Simulation summary

1. orthorhombic Zr4CN3 (Cmmm): vdW-DF3-opt1 (remark: doubtful: it includes the strain energy of another functional's geometry) formation energy per atom -1.81 eV atom⁻¹
2. rhombohedral Ge3Pb6C (R3m): r2SCAN formation energy per atom 0.54 eV atom⁻¹
3. monoclinic PbSnS2 (C2/m): PBEsol formation energy per atom -0.51 eV atom⁻¹
4. rhombohedral CdLaLuSiO6 (R3): WC formation energy per atom -2.86 eV atom⁻¹
5. RbMgCuSe2 (Cmme): PBEsol formation energy per atom -0.89 eV atom⁻¹
6. rhombohedral Sr3CaPt6Zn2 (R3m): PET-MAD-S 1.6 (machine-learned potential) formation energy per atom -0.91 eV atom⁻¹
7. orthorhombic La4Se3SF4 (Fmm2): r2SCAN formation energy per atom -3.35 eV atom⁻¹
8. orthorhombic Sc4In3N7 (Immm): r2SCAN formation energy per atom -1.19 eV atom⁻¹
9. tetragonal PdPtAgGa (I4/mmm): r2SCAN formation energy per atom -0.46 eV atom⁻¹
10. triclinic Ga2AsPSe6Te2 (P1): PET-OMat-S (machine-learned potential) formation energy per atom -0.19 eV atom⁻¹
11. TiNi2Si2 (P4/mbm): HSE06 (remark: doubtful: it includes the strain energy of another functional's geometry) formation energy per atom -0.52 eV atom⁻¹
12. monoclinic CdHg2S2Se (C2): PET-OMat-S+D3(BJ) (machine-learned potential) formation energy per atom -0.34 eV atom⁻¹
13. wurtzite mercury(II) selenide (P63mc): LDA (remark: doubtful: it includes the strain energy of another functional's geometry) formation energy per atom -0.21 eV atom⁻¹; vs observed: HgSe (F-43m): formation enthalpy = -59.5 kJ/mol (298 K)
14. tetragonal HfNbPd (P4/nmm): PET-OMat-S (machine-learned potential) formation energy per atom -0.42 eV atom⁻¹
15. TaMo2Ga (P4/mmm): MS-PBEl formation energy per atom -0.08 eV atom⁻¹
16. hexagonal KLuO2 (P63/mmc): MS2 (remark: doubtful: it includes the strain energy of another functional's geometry) formation energy per atom -2.87 eV atom⁻¹
17. rhombohedral Rb3WO3F3 (R3): r2SCAN formation energy per atom -2.74 eV atom⁻¹
18. tetragonal TaCoIr2 (I-4m2): r2SCAN+rVV10 (remark: doubtful: it includes the strain energy of another functional's geometry) formation energy per atom -0.38 eV atom⁻¹
19. trigonal KYSe2 (P-3m1): PET-OMAD-S (machine-learned potential) formation energy per atom -1.74 eV atom⁻¹
20. monoclinic SrPbCdO2ICl (Cm): PBEsol formation energy per atom -1.62 eV atom⁻¹
21. orthorhombic SrCaZnTe3 (Cmcm): r2SCAN formation energy per atom -1.45 eV atom⁻¹
22. hexagonal ScSi2 (scandium disilicide) (P6/mmm): r2SCAN formation energy per atom -0.38 eV atom⁻¹
23. hexagonal LaAgCuAl3 (P-6m2): SCAN+rVV10 (remark: doubtful: it includes the strain energy of another functional's geometry) formation energy per atom -0.49 eV atom⁻¹
24. tetragonal Zn2GeSiP4 (I-42m): TM (remark: doubtful: it includes the strain energy of another functional's geometry) formation energy per atom -0.17 eV atom⁻¹